Computed values

r2SCAN+U run on B4O12SrV3 in #1 finished: single-crystal elastic constant C11 = 375 GPa, single-crystal elastic constant C12 = 124 GPa, single-crystal elastic constant C13 = 117 GPa, single-crystal elastic constant C22 = 303 GPa, single-crystal elastic constant C23 = 100 GPa, single-crystal elastic constant C33 = 257 GPa